- Ca$_{3}$Ni$_{7}$Pd$_{2}$ in R$\bar{3}$m, rhombohedral: r2SCAN with spin–orbit coupling magnetic anisotropy constant -0.16 MJ/m³, magnetic anisotropy energy -0.025 meV per magnetic atom
- CaIrAlSi$_{2}$ in I$\bar{4}$m2, tetragonal, 193Ir Mössbauer spectrum: r2SCAN meta-GGA quadrupole splitting (Ir) -0.90 mm/s, field gradient Vzz (Ir) -5.82 ×10²¹ V/m², field gradient's asymmetry (Ir) 0.00
- SrMg$_{11}$Au in C2/m, monoclinic: r2SCAN meta-GGA field gradient Vzz (Au) -2.47 ×10²¹ V/m², field gradient's asymmetry (Au) 0.16
- Pu$_{2}$N$_{2}$Se in P$\bar{3}$m1, trigonal: r2SCAN meta-GGA electrons per atom (filled shells, Se 4p) 4.3, band centre from the valence band top (filled shells, Se 4p) -2.70 eV
- Sr5Ag in C2/m: r2SCAN meta-GGA resistivity times mean free path along worst axis 59.2 ×10⁻¹⁶ Ω m²
- monoclinic ZrO$_{2}$, Ca$_{\mathrm{Zr}}$-N$_{\mathrm{O}}$ complex: HSE06 hybrid DFT (remark: the host may rearrange around Ca_Zr–N_O(0); Ca_Zr–N_O(-1) is lower with its parts further apart) metastable transition level above valence band (0/-1) 2.60 eV, metastable transition level below conduction band (0/-1) 2.69 eV
- HfRhIrGa in I$\bar{4}$m2, tetragonal: r2SCAN meta-GGA field gradient Vzz (Ir) 9.86 ×10²¹ V/m², field gradient's asymmetry (Ir) 0.00, quadrupole coupling size (Ir) 195 MHz, highest NQR line (Ir) 97.3 MHz
- RuRhPt$_{6}$ in C2/m, monoclinic: r2SCAN with spin–orbit coupling magnetic anisotropy constant 1.29 MJ/m³, magnetic anisotropy energy 0.48 meV per magnetic atom, magnetic anisotropy field 11 T, magnetic hardness parameter 4.41, bound on the energy product 17 kJ/m³
- Mn$_{3}$Rh$_{4}$Sn in I4/mmm, tetragonal: r2SCAN with spin–orbit coupling magnetic anisotropy constant -0.18 MJ/m³, magnetic anisotropy energy -0.044 meV per magnetic atom
- Y$_{4}$AuBiSe$_{2}$ in P2/m, monoclinic: r2SCAN+rVV10 field gradient Vzz (Au) -35.4 ×10²¹ V/m², field gradient's asymmetry (Au) 0.16, quadrupole coupling size (Au) 468 MHz, highest NQR line (Au) 235 MHz, field gradient's asymmetry (Bi) 0.42
- FrCuMnF$_{6}$ in P$\bar{1}$, triclinic: r2SCAN+U magnetic moment 0.44 μB per atom
- Ti$_{2}$PdAu in P4/mmm, tetragonal, 197Au Mössbauer spectrum: r2SCAN meta-GGA quadrupole splitting (Au) -1.81 mm/s, field gradient Vzz (Au) -17.0 ×10²¹ V/m², field gradient's asymmetry (Au) 0.00